DFT-LDA run on orthorhombic Ta2NbN3 (space group Ima2), (010) face, film 13.4 angstroms in thickness finished: surface energy per unit area = 3.7 J/m^2
PBE+D3(BJ) run on HfZrS2Se2 (space group Cm), sheet, 2 layers finished: electron affinity χ = 5.2 eV
PET-OMat-S (machine-learned potential) run on Nb3CN2 (space group I4/mmm) finished: E_f = -0.8 eV/atom
SCAN run on CuAlTe2 (space group R-3m), Zn substituting for Cu, 1 in 7 (remark: doubtful: it includes the strain energy of another functional's geometry) finished: substitution energy E_sub = -0.5 eV